| Formula | Symmetry | System | Method | Remark | Result |
|---|---|---|---|---|---|
| skippenite (Bi2Se2Te) | R-3m | +3.6% uniaxial strain along [0001], other dimensions held | HSE06+D3 | - | onset energy of strong light absorption (abs. coeff. 10/μm) 1.891 eV; reflectance at 589 nm 51.84 %; index of refraction at 589 nm 5.799; 589 nm extinction coefficient 1.392; index of refraction at 193 nm 0.919; 193 nm extinction coefficient 1.584 |
| Cu2Pt2Co3 | #12 | - | GGA-PBEsol | - | crystal density 13.52 g cm⁻³; average nearest-neighbour interatomic distance 2.490 Å; lattice parameter a 10.70 Å; length of lattice vector b 2.650 Å; c 6.356 Å; β (conventional cell) 108.8 ° |
| Cd3Mg2Te5 | R3m | +2.4% biaxial strain in the (0001) plane | r²SCAN | - | lattice parameter a 4.723 Å; c 55.34 Å; crystal density 4.771 g cm⁻³; average nearest-neighbour interatomic distance 2.829 Å; minimum first-shell coordination distance d_min of Te 2.797 Å; longest Te bond length in the first coordination shell 2.869 Å |
| B11 AuTi | - | under biaxial strain of +2% in the (001) plane | GGA-PBEsol | - | average DOS within approximately ±0.2 eV of the Fermi level 0.546 states/eV per atom; mean Fermi speed 3.805 10⁵ m/s; strain energy per atom 7.777 meV atom⁻¹; average in-plane stress (tensile positive) 3.936 GPa |
| Ag2SrS2 | #164 | - | LDA | doubtful: it includes the strain energy of another functional's geometry | formation enthalpy -0.96 eV per atom |
| CoRuMoNb | #216 | uniaxial [111] strain of +1.2% | MN15-L | - | average DOS within approximately ±0.2 eV of the Fermi level 0.968 states/eV per atom; mean Fermi speed 3.000 10⁵ m/s; spin polarization near EF -1.47 %; maximum spin magnetic moment on a single atom 2.229 μB |
| NpO2 | Fm-3m | - | r²SCAN | - | net magnetization 1.00 Bohr magnetons per atom |
| CdPb4Se5 | #71 | - | TASK | - | theoretical electronic band gap 1.31 eV |